Within DFT (PBEsol), a neutral Ga monovacancy (site 1 of 3) in Al5As6Ga3P2 (R3m) (48-atom cell, from the pure elements) (remark: doubtful) is found to have an E_f of 3.31 eV.
Ir4LiNa3Sn4Ti4 (P-43m) was studied in SCAN+rVV10, where its electron effective mass m* equals 0.75 m₀.
Si replacing As in As2Te3 (P-1) (1 in 14) was studied in rVV10, where its substitution energy E_sub equals 0.45 eV.
Within r²SCAN+SOC, the (100) surface of Ag2Zn3Ga2 (C2/m) (8.6 Å film) (remark: doubtful) is found to have a near-Fermi-level density of states (DOS, window half-width ≈ 0.2 eV) of 0.301 states/eV per atom.